DFT results

zincblende InP (F-43m), Se_P-C_P pair, ground-state configuration in each charge state by HSE06 → lowest principal value of the elastic dipole (positive if it expands the crystal) (charge 0) -6.8 eV, middle principal value of the elastic dipole (positive if it expands the crystal) (charge 0) -6.7 eV, highest principal value of the elastic dipole (positive if it expands the crystal) (charge 0) -5.8 eV